Simulation summary

At the r²SCAN+rVV10 level, polar orthorhombic HfO2 (space group 29) with cation-site Y at 6.25% and compensating O vacancies on 1.56% of the O sublattice ((001) film, -3% biaxial strain, Hf30Y2O63 SQS cell, single domain, axis 1 = long axis, axis 3 ∥ P (fluorite reference)) (remark: not checked against measurements; functionals disagree widely) shows a piezoelectric modulus e33 of -0.58 C/m².
According to LDA, polar orthorhombic ZrO2 (space group 29) with cation-site Y at 6.25% and compensating O vacancies on 1.56% of the O sublattice ((001) film, -1% biaxial strain, Zr30Y2O63 SQS cell, single domain, axis 1 = long axis, axis 3 ∥ P (fluorite reference)) (remark: not checked against measurements) has a piezoelectric modulus e33 of -1.39 C/m², a piezoelectric modulus e31 of -0.31 C/m², a piezoelectric modulus e32 of -1.71 C/m², a piezoelectric modulus e15 of 0.02 C/m² and a piezoelectric modulus e24 of 0.85 C/m².
According to LDA, the polar o-phase of ZrO2 (Pca2_1) with Ge substituting 6.25% of the cations and 3.12% of the O sites left vacant without charge compensation (at zero stress, single quasirandom Zr30Ge2O62 supercell without domain walls, tensor axes: 1 long axis, 3 along P (P = 0 in fluorite)) (remark: not checked against measurements; functionals disagree widely) has a piezoelectric modulus e33 of -2.80 C/m².
At the HSE06 level, wurtzite GaN with Ca on 33.3% of the cation sites and Nb on 16.7% of the cation sites (stress-free, one quasi-random Ga24Ca16Nb8N48 cell, single domain) (remark: not checked against measurements; functionals disagree widely) shows a piezoelectric modulus e33 of 0.11 C/m².
According to PBEsol, wurtzite Al0.83Sc0.17N with Ga on 50% of the cation sites (stress-free, one quasi-random Ga24Al16Sc8N48 cell, single domain) (remark: not checked against measurements) has a piezoelectric modulus e33 of 1.42 C/m², a piezoelectric modulus e31 of -0.57 C/m², a piezoelectric modulus e15 of -0.31 C/m² and an effective e31 of a clamped film of -1.13 C/m².
At the HSE06 level, polar orthorhombic ZrO2 (space group 29) with cation-site Sb at 18.8% and compensating O vacancies on 4.69% of the O sublattice (at zero stress, single quasirandom Zr26Sb6O61 supercell without domain walls, tensor axes: 1 long axis, 3 along P (P = 0 in fluorite)) (remark: not checked against measurements) shows a piezoelectric modulus e33 of -1.11 C/m², a piezoelectric modulus e31 of -2.26 C/m², a piezoelectric modulus e32 of -1.60 C/m², a piezoelectric modulus e15 of -0.63 C/m² and a piezoelectric modulus e24 of 0.35 C/m².
At the LDA level, polar orthorhombic (Pca21) Hf0.5Zr0.5O2 with Ti on 6.25% of the cation sites ((111) film at +3% biaxial strain, one quasi-random Hf15Zr15Ti2O64 cell, single domain, axis 1 the long one and 3 along the polarization as counted from fluorite) (remark: not checked against measurements; linear only in small strains; functionals disagree widely) shows a piezoelectric modulus e33 of -2.36 C/m².
According to LDA, wurtzite AlN alloyed with Ga at 66.7% of the cation sites (cell and ions relaxed to zero stress, one Ga32Al16N48 SQS cell, single ferroelectric domain) (remark: not checked against measurements) has a piezoelectric modulus e33 of 1.02 C/m², a piezoelectric modulus e31 of -0.52 C/m², a piezoelectric modulus e15 of -0.35 C/m² and an effective e31 of a clamped film of -0.78 C/m².